We ran r2SCAN on HSE06 geometries on a defect pair of a Sc atom occupying a Hf lattice site and a Ta atom occupying a Hf lattice site (Sc_Hf–Ta_Hf) in m-hafnium dioxide (charge +1, spin 1/2, about C1 symmetry, nucleus: O with 3 Hf at 2.04 to 2.18 Å, 2.72 Å from the atom with the most spin) (remark: the sign means little, as η is near 1) and found that its electric quadrupole interaction constant eQV_zz/h of O-17 is 1.31 MHz.
When Ga on Zr's site next to Sc on Zr's site in monoclinic ZrO2 (P21/c) (charge -1, spin 1/2, about C1 symmetry, nucleus: O with 3 Zr at 2.05 to 2.20 Å, 2.73 Å from the atom with the most spin) is calculated with PBEsol on HSE06 geometries (remark: this charge is never the stable one; the sign means little, as η is near 1), the electric quadrupole interaction constant eQV_zz/h of O-17 is 1.09 MHz.
We ran r2SCAN on HSE06 geometries on a defect pair of a Hf atom occupying an Al lattice site and an Y atom occupying an Al lattice site (Hf_Al–Y_Al) in alpha-aluminium oxide (R3̄c, rhombohedral) (charge 0, spin 1/2, about C3 symmetry, nucleus: O with 4 Al at 1.86 to 1.99 Å, 3.42 Å from the atom with the most spin, mean of 3 alike) and found that its electric quadrupole interaction constant eQV_zz/h of O-17 is 2.13 MHz and its Voronoi atomic spin population ρ is 0.007 electrons.